Calculated properties

CaRb₂I₂Br₂ in I4/mmm, #139 by r2SCAN shifted to the HSE06 gap + SOC -> long-wavelength refractive index 1.75, ε_∞ 3.06, refractive index n (λ = 589 nm) 1.79, birefringence Δn at long wavelengths 0.025, birefringence at 589 nm 0.030, constringence 27